Simulation summary

When the recoil ejection of H from the surface of (100) silicon substrate, originally bare with buckled dimers in a p(2×2) pattern, that has taken up 5.1 × 10¹⁴ HBr/cm² (outward normal impulse on the hydrogen atom, bound to 1 surface silicon atom and recessed 1.07 Å from the highest atom, recoil energy 3.932 eV, one trajectory in a 1.18 nm² cell at 0 K) is calculated with r2SCAN molecular dynamics, the instantaneous restoring force experienced by H at time 2.04 fs is 2.69 eV/Å, the instantaneous restoring force experienced by H at time 4.53 fs is 2.78 eV/Å, the instantaneous restoring force experienced by H at time 8.01 fs is 1.30 eV/Å, the instantaneous restoring force experienced by H at time 14.46 fs is 0.59 eV/Å, the instantaneous restoring force experienced by H at time 54.9 fs is -0.18 eV/Å and the instantaneous restoring force experienced by H at time 72.96 fs is -0.05 eV/Å.
We ran r2SCAN molecular dynamics on the recoil ejection of H from the surface of (2×1)-reconstructed germanium (100) surface with one hydrogen atom bonded to each dimer atom (single trajectory, 3.892 eV given to the H on top of the slab (1 H-Ge bond to the surface), directed 50° off the outward normal along a random unobstructed azimuth, 1.28 nm² lateral cell, 0 K) and found that its instantaneous restoring force experienced by H at time 3.66 fs is 2.00 eV/Å, its instantaneous restoring force experienced by H at time 10.35 fs is 0.30 eV/Å, its instantaneous restoring force experienced by H at time 21.11 fs is 0.04 eV/Å, its instantaneous restoring force experienced by H at time 33.11 fs is 0.02 eV/Å and its instantaneous restoring force experienced by H at time 45.91 fs is 0.02 eV/Å.